Calculated properties

We ran r2SCAN on Pt2AuZn7 (space group P3m1) and found that its calculated energy gap is 0.00 eV.
We ran HSE12s on the (100) facet of Al5P2Sb3 (space group #119) (slab thickness = 6.2 Å) and found that its calculated energy gap is 0.16 eV.
We ran r2SCAN on Pt8PdAl2 (space group #12) and found that its calculated energy gap is 0.00 eV.
We ran BEEF-vdW on the (010) facet of Pb5SnTe6 (space group #12) (slab thickness = 13.6 Å) and found that its calculated energy gap is 0.72 eV.